Computed values

Q: What does r2SCAN meta-GGA give for Rh₄Zn₂GaSn [P4/mmm, tetragonal]?
A: The principal EFG component V_zz at the Rh site is -0.86 ×10²¹ V/m², the η_Q(Rh) is 0.62, the principal EFG component V_zz at the Ga site is -0.22 ×10²¹ V/m², the η_Q(Ga) is 0.00, the magnitude of C_Q(Ga) is 0.926 MHz and the highest zero-field quadrupole resonance frequency of the Ga nuclei is 0.463 MHz.